First-principles data

HfZr₄C₅ (hafnium zirconium carbide) [I4/mmm, tetragonal], neutral V(C) (next to 4 Hf and 2 Zr), 50-atom supercell, elemental reference states by SOGGA (remark: doubtful: it includes the strain energy of another functional's geometry) → formation energy 1.12 eV
Ag2CdSnSe4 [I-42m], Bi substituting for Se, 1 in 20 by r2SCAN → substitution energy 1.62 eV